Computed values

Compound & Symmetry & Theory & Remark & Energy of mixing ΔE$_{mix}$ (reference states: RbNa$_2$H$_3$ and RbLi$_2$H$_3$, both in space group Immm) [meV per atom] \\
\hline
monoclinic Rb$_2$NaLi$_3$H$_6$ (rubidium sodium lithium hydride) & C2, #5 & r²SCAN+D3(BJ) & doubtful: the cell and its end members may not have kept one structure & 11.34 \\
H$_3$LiNaRb & Imm2, no. 44 & RPA@r²SCAN & doubtful: the cell and its end members may not have kept one structure & 18.57 \\